DFT results

Sc-site Ta in In3 La1 Sc2 (P4/mmm) (1 in 8) was studied in PET-OMat-S (machine-learned potential), where its energy of substitution equals 2.2 eV. Within revPBE0, Ge substituting for Ga (next to 1 In and 3 Se) in In4Ga2TeSe5 (P3m1) (1 in 6) (remark: doubtful) is found to have a calculated largest gap near E_F of 0.621 eV and a calculated energy gap between occupied and unoccupied states of 0.621 eV. Ba2 Ga2 Ge1 Sb6 Sn1 (Pm) was studied in PET-OMat-S (machine-learned potential), where its volume per atom equals 33 Å³ per atom. Within HISS, Co1 H6 Li1 Na2(112̄0) (P3̄m1) (10.0 Å film) is found to have an electron affinity χ of 2.1 eV. Co substituting for Ni in Zr3IrNi2Zn3 (P-62m) (1 in 6) was studied in r²SCAN+rVV10, where its energy of substitution equals 0.5 eV. Within revPBE0, the neutral N self-interstitial in Al1 Ga3 N3 P1 (Pm) (32-atom cell) (remark: doubtful) is found to have a calculated largest gap near E_F of 1.150 eV. Within MGGAC, C1 Ge3 Sn2(112̄0) (P3m1) (7.9 Å film) is found to have an electron affinity χ of 4.5 eV. A neutral Pd vacancy (site 3 of 4) in Au2 Pd9 Pt1 (P4/mmm) (24-atom cell) was studied in TM, where its N(E) within ~0.4 eV of E_F equals 1.487 states/eV per atom. Al2Ga4SeS5 (Cm) was studied in PET-MAD-S 1.6+D3(BJ) (machine-learned potential), where its formation energy from the elements equals -0.9 eV atom⁻¹. Ge4 Sc1 Ti1(010) (Amm2) (7.5 Å film) was studied in HSE06 (remark: doubtful: it includes the strain energy of another functional's geometry), where its surface energy equals 1.6 J/m2. The (11-20) surface of Ti4AuGaC2 (P-6m2) (7.6 Å film) was studied in GGA-PBEsol, where its surface energy equals 2.4 J/m2. Within GGA-PBEsol, a (010) film of Pt5Ni (about 12 Å thick, with Cu for the outermost Pt) is found to have a near-E_F spin polarization of -18.99 % and a largest on-site spin moment of 0.540 μ_B.